First-principles data

- trigonal Bi$_2$Pt (P-3m1), neutral missing platinum atom (v$_\text{Pt}$), 27-atom cell: r²SCAN density of states within about 0.4 eV of the Fermi level 0.554 states/eV per atom
- Ni$_5$Si, (010)-oriented film, about 11 Å thick, with Cu for the outermost Ni: HSE12s density of states within about 0.2 eV of the Fermi level 0.468 states/eV per atom
- Ba6Au2Al (Fmmm), neutral Au interstitial, 27-atom cell: r²SCAN largest shift of a host atom 0.151 Å
- TiCo4Cu (F-43m), Zn substituting for Cu, 1 in 4: PBEsol lattice constant a 6.511 Å, mean distance from the doped site to its 16 nearest neighbours 2.745 Å, change in volume per atom 0.248 %
- In4AlN5 (Cm), (010) surface, 3.4 Å film: r²SCAN surface energy 1.33 J/m2
- tetragonal Co$_3$FePt$_4$ (I4/mmm): r²SCAN lattice constant a 5.405 Å, lattice constant c 7.437 Å
- trigonal Cl$_6$MgRbRh(11-20) slab (P312), 6.2 Å film: r2SCAN+D3(BJ)-ATM+SOC (remark: doubtful: it includes the strain energy of another functional's geometry) surface energy 0.39 J/m2
- rhombohedral CMgN$_2$ (R-3m), tellurium dopant on a magnesium site (Te$_\text{Mg}$), 1 in 8: PET-MAD-S 1.6 (machine-learned potential) substitution energy 7.36 eV
- Ca2Pt7GaP3 (F222): r2SCAN+SOC density of states within about 0.4 eV of the Fermi level 0.316 states/eV per atom
- monoclinic SSe$_7$Sn$_3$Ta (Pm): rev-vdW-DF2 (remark: doubtful: it includes the strain energy of another functional's geometry) energy of formation -0.47 eV/atom
- tetragonal Al$_6$IrNi$_3$Pt$_2$ (P4mm), neutral iridium-on-nickel antisite defect (Ir$_\text{Ni}$) (next to 8 Al), 48-atom cell, from the pure elements: TM (remark: doubtful: it includes the strain energy of another functional's geometry) defect formation energy -0.48 eV
- TiNbGe (P-62m): r²SCAN lattice constant a 6.889 Å, lattice constant c 3.602 Å
- tetragonal InP(100) slab (P4$_2$/mnm), 14.3 Å film: HSE06 calculated smallest direct gap 1.764 eV; vs experiment: bulk InP (F-43m): band gap 1.35 eV (300 K)
- hexagonal In$_4$Pd$_2$Sc$_3$ (P-6), neutral scandium-on-indium antisite defect (Sc$_\text{In}$) (9-fold site), 27-atom cell: HSE06 density of states within about 0.4 eV of the Fermi level 0.379 states/eV per atom
- stannite Cu$_2$Se$_4$SnZn, zirconium dopant on a tin site (Zr$_\text{Sn}$), 1 in 5: r²SCAN substitution energy -2.39 eV
- orthorhombic Al$_2$HfIr (Cmcm), gold dopant on an iridium site (Au$_\text{Ir}$), 1 in 8: MS1 density of states within about 0.4 eV of the Fermi level 0.381 states/eV per atom
- cubic Pd$_2$Si (Fm-3m): r²SCAN calculated band gap 0.00 eV; vs experiment: Pd2Si (P-62m): band gap 0 eV (a metal, no gap)
- PdNiIn3 (P-3m1), (10-10) surface, 15.4 Å film: HSEsol work function 4.49 eV
- monoclinic Mg$_5$O$_6$Sr (C2/m): r²SCAN energy of formation -2.87 eV/atom
- monoclinic Mo$_8$Ti(100) slab (C2/m), 18.0 Å film: SG4 density of states within about 0.2 eV of the Fermi level 0.662 states/eV per atom
- rhombohedral Fe$_4$Mn (R-3m), zinc dopant on a manganese site (Zn$_\text{Mn}$), 1 in 7: r²SCAN (remark: doubtful: the cell isn't fully relaxed) density of states within about 0.4 eV of the Fermi level 0.861 states/eV per atom, spin polarisation near the Fermi level -45.15 %, net spin moment of the cell 93.14 μB, largest spin moment on one atom 3.244 μB
- tetragonal Pb$_4$S$_5$Sn(110) slab (I4/m), 19.7 Å film: PBEsol surface energy 0.35 J/m2
- monoclinic Nb$_4$Pt (C2/m): SevenNet-0 (machine-learned potential) energy of formation -0.23 eV/atom
- tetragonal CoGePr (P4/nmm): r²SCAN density of states within about 0.2 eV of the Fermi level 1.240 states/eV per atom, spin polarisation near the Fermi level 66.93 %, largest spin moment on one atom 1.905 μB
- Au$_6$Cu$_5$In, (001)-oriented film, about 13 Å thick ({110} on the underlying cubic axes): r²SCAN density of states within about 0.2 eV of the Fermi level 0.267 states/eV per atom
- monoclinic Pt$_3$S$_2$Se$_6$V (Pm): rVV10 mean spacing of the layers 5.328 Å
- tetragonal MgRhRuZr (P4mm), lithium dopant on a magnesium site (Li$_\text{Mg}$), 1 in 8: PBEsol density of states within about 0.4 eV of the Fermi level 0.526 states/eV per atom
- Hg1 Sn1 Te4 Tl2 (I-42m), (100) surface, 8.4 Å thick layer: WC electron affinity 4.26 eV
- La2Pd4GaAs3 (P-4m2), neutral As-on-Pd antisite (site 2 of 3), 30-atom cell, from the pure elements: HSE06 (remark: doubtful: it includes the strain energy of another functional's geometry) defect formation energy 1.96 eV
- CaMgO2, (010) film, about 9 Å thick: HSE06 calculated band gap 4.27 eV
- triclinic As$_4$Co$_3$P$_4$Rh (P1): r2SCAN0 calculated band gap 1.45 eV
- hexagonal V$_2$W(10-10) slab (P6$_3$/mmc), 12.7 Å film: r2SCAN+SOC density of states within about 0.2 eV of the Fermi level 0.860 states/eV per atom